According to r2SCAN on HSE06 geometries, the (Zn_Al–Li_Al) defect complex in wurtzite AlN (charge 0, spin 3/2, about Cs symmetry, nucleus: Al with 4 N at 1.86 to 1.89 Å, 3.82 Å from the atom with the most spin, mean of 2 alike) has an e²qQ/h of ²⁷Al of 2.30 MHz and a spin-up minus spin-down electron count in the atom's Voronoi cell of -0.002 electrons.
At the r2SCAN on HSE06 geometries level, Mg on Al's site next to a vacancy of Al in θ-Al2O3 (space group C2/m) (charge -1, spin 3/2, on the Al site with 4 O at a mean 1.77 Å and the Al site with 6 O at a mean 1.93 Å, about Cs symmetry, nucleus: Al with 6 O at 1.82 to 1.95 Å, 4.78 Å from the atom with the most spin, mean of 2 alike) (remark: the ground state is unsure) shows an e²qQ/h of ²⁷Al of 4.66 MHz and a spin-up minus spin-down electron count in the atom's Voronoi cell of -0.006 electrons.